Calculated properties

Crystal & System & Method & Remark & ΔE$_B$(Zn 2p) with respect to the pristine-film Zn average [eV] \\
\hline
InGaZnO$_4$ (amorphous, low density, 5.24 g/cm³) & Zn atom (neighbours O at 1.91, 1.96 and 2.07 Å; H at 1.59 Å; nearest metal Zn at 2.85 Å; 1.59 Å from the defect) at an O vacancy holding one H (charge -1; as H on metal; the missing O was bonded to 1 Ga and 2 Zn; nearest metals Zn at 1.6 Å, Ga at 1.7 Å, Zn at 2.1 Å, Zn at 2.8 Å and Zn at 3.7 Å) & HSE06 ΔSCF on r2SCAN geometries & not checked against measurements; a learned potential made the glass; it may ionize in a larger cell; metals trap two of the electrons, and in HSE06 such forms are almost never as stable as charge +1; without the cell's charged background, about 0.2 eV higher per unit of positive charge & -0.25 \\